DFT results

Formula, Case, Theory, Remark, Result
amorphous InGaO_x (In/Ga = 2/1), "O atom (bonded to 3 In; 2.70 Å from the defect) at interstitial H (charge -1; as a hydroxyl; nearest metals In at 2.6 Å, In at 2.8 Å, In at 2.8 Å, In at 2.8 Å and Ga at 2.8 Å)", HSE06 on r2SCAN geometries, "such values missed their lab check; a learned potential made the glass; metals trap two of the electrons, and in HSE06 such forms are almost never as stable as charge +1; includes a lasting rearrangement of the glass", electric quadrupole coupling constant C_Q of the O-17 nucleus 5.77 MHz
amorphous In-Ga-Zn oxide (In:Ga:Zn = 1:4:1), "O atom (bonded to 3 Ga; 3.34 Å from the defect) at interstitial H (charge -1; as H on metal; nearest metals Ga at 1.7 Å, Zn at 1.9 Å, Ga at 2.5 Å, Ga at 2.6 Å and Ga at 3.2 Å)", LAK on r2SCAN geometries, such values missed their lab check; a learned potential made the glass; usually not the lowest form at this charge, electric quadrupole coupling constant C_Q of the O-17 nucleus 6.15 MHz
a-InGaZnO4 model prepared by cooling at 3 K/ps, "O atom (bonded to 2 In, 1 Ga and 1 Zn; to 1 In, 1 Ga and 1 Zn without the defect; 2.65 Å from the defect) at an O vacancy with one H 3.7 Å away (charge -1; as H on metal; the missing O was bonded to 1 In, 1 Ga and 2 Zn; the metals nearest to the vacant site are Ga at 1.2 Å, Ga at 1.7 Å, Ga at 2.8 Å, Zn at 3.0 Å and In at 3.3 Å)", LAK on r2SCAN geometries, "such values missed their lab check; a learned potential made the glass; it may ionize in a larger cell; metals trap two of the electrons, and in HSE06 such forms are almost never as stable as charge +1", electric quadrupole coupling constant C_Q of the O-17 nucleus -2.70 MHz
amorphous GaZnO_x (Ga/Zn = 1/1), "O atom (bonded to 2 Ga and 1 Zn; 3.52 Å from the defect) at an O vacancy holding one H (charge +1; as H on metal; the missing O was bonded to 2 Ga and 1 Zn; nearest metals Ga at 1.6 Å, Ga at 2.0 Å, Zn at 2.5 Å, Zn at 3.1 Å and Zn at 3.3 Å)", r2SCAN, such values missed their lab check; a learned potential made the glass, electric quadrupole coupling constant C_Q of the O-17 nucleus 4.95 MHz; EFG asymmetry parameter η 0.75